* Co2RuTa (space group P4/mmm): GGA-PBE density of states N(E) averaged over approximately E_F ± 0.2 eV 1.066 states/eV per atom, mean carrier speed at the Fermi energy 3.149 10⁵ m/s, Hill shear modulus 127.5 GPa, polycrystalline Young's modulus (Hill) 328.1 GPa, elastic constant C11 366.1 GPa, elastic constant C12 232.2 GPa
* ordered Mg0.5Cd0.5S (space group R3m): PET-OMAD-S (machine-learned potential) cell volume per atom 23.6 A^3/atom